Calculated properties

formula	space group	system	functional	remark	net spin magnetisation per cell [μB]	highest spin magnetic moment among all atomic sites [μB]
AlGa$_{3}$N$_{4}$	#215	Ga-site Sn, x_Sn = 8.33%	PBEsol	doubtful	0.310	0.033